DFT results

crystal, symmetry, functional, result
monoclinic Ca7Ge2NbN9, #11, DFT-r2SCAN, elastic constant (C11) 178 GPa; elastic constant (C12) 47.7 GPa; elastic constant (C13) 75.2 GPa; elastic constant (C22) 196 GPa; elastic constant (C23) 48.4 GPa; elastic constant (C33) 183 GPa
perovskite CrSmO3, -, r²SCAN+U, elastic constant (C11) 289 GPa; elastic constant (C12) 121 GPa; elastic constant (C13) 167 GPa; elastic constant (C22) 363 GPa; elastic constant (C23) 129 GPa; elastic constant (C33) 322 GPa
monoclinic Pt2Sr3O6, #15, DFT-r2SCAN, elastic constant (C11) 166 GPa; elastic constant (C12) 87.8 GPa; elastic constant (C13) 88.4 GPa; elastic constant (C22) 150 GPa; elastic constant (C23) 63.1 GPa; elastic constant (C33) 191 GPa
orthorhombic Ga2PdMg4, #65, DFT-r2SCAN, elastic constant (C11) 107 GPa; elastic constant (C12) 49.1 GPa; elastic constant (C13) 35.3 GPa; elastic constant (C22) 111 GPa; elastic constant (C23) 36.9 GPa; elastic constant (C33) 116 GPa
La15Y4Sc, P4/mmm, DFT-r2SCAN, elastic constant (C11) 43.1 GPa; elastic constant (C12) 13.8 GPa; elastic constant (C13) 18.8 GPa; elastic constant (C33) 42.6 GPa; elastic constant (C44) 26.2 GPa; elastic constant (C66) 25.4 GPa
tetragonal WNb4Ta4, #139, DFT-r2SCAN, elastic constant (C11) 303 GPa; elastic constant (C12) 156 GPa; elastic constant (C13) 145 GPa; elastic constant (C33) 309 GPa; elastic constant (C44) 43.7 GPa; elastic constant (C66) 45.1 GPa
monoclinic CuC4N2H4Cl2, #12, r²SCAN+rVV10, elastic constant (C11) 40.9 GPa; elastic constant (C12) 12.2 GPa; elastic constant (C13) 10.4 GPa; elastic constant (C22) 159 GPa; elastic constant (C23) 17.4 GPa; elastic constant (C33) 33.3 GPa
rhombohedral Ti2VP3O12, #167, r²SCAN+U, elastic constant (C11) 247 GPa; elastic constant (C12) 115 GPa; elastic constant (C13) 97.2 GPa; elastic constant (C33) 198 GPa; elastic constant (C44) 71.3 GPa; elastic constant (C14) -1.8 GPa
hexagonal VPdS2, #187, DFT-r2SCAN, elastic constant (C11) 167 GPa; elastic constant (C12) 53.2 GPa; elastic constant (C13) 68.4 GPa; elastic constant (C33) 454 GPa; elastic constant (C44) 31.9 GPa
orthorhombic VCrY2O8, #22, r²SCAN+U, elastic constant (C44) 89.5 GPa; elastic constant (C55) 52.1 GPa; elastic constant (C66) 48.9 GPa
hexagonal Y4P3Te, #194, DFT-r2SCAN, elastic constant (C11) 152 GPa; elastic constant (C12) 45.7 GPa; elastic constant (C13) 53.2 GPa; elastic constant (C33) 143 GPa; elastic constant (C44) 68.4 GPa
Ru2GaAl, Fm-3m, DFT-r2SCAN, elastic constant (C11) 340 GPa; elastic constant (C12) 169 GPa; elastic constant (C44) 134 GPa